Simulation summary

At the DFT-r2SCAN level, the (001) surface of SrPt3Ga6 (space group P21/m) shows a surface energy of 0.91 J/m².
According to DFT-r2SCAN, tetragonal BeSi4S9 (100) (space group P42/mnm, #136) has a surface energy of 0.08 J/m².
At the DFT-r2SCAN level, the (0001) surface of Li4PdGeTe (space group R3m) shows a surface energy of 0.15 J/m².
At the r²SCAN+rVV10 level, tetragonal LiLuMg18Se16S4 (001) (space group P4/mmm, #123) shows a surface energy of 0.52 J/m².
According to DFT-r2SCAN, orthorhombic ordered ZnTe0.75S0.25 (010) (space group Pmn21, #31) has a surface energy of 0.30 J/m².
At the DFT-r2SCAN level, the (113) surface of Sc2MgIr2Sb2 (space group P-4m2) shows a surface energy of 1.08 J/m².
At the DFT-r2SCAN level, the (100) surface of BaSrScTaO6 (space group I-4) shows a surface energy of 1.34 J/m².
According to DFT-r2SCAN, triclinic Zr8O15 (001) (space group P1, #1) (remark: may be polar) has a surface energy of 1.16 J/m².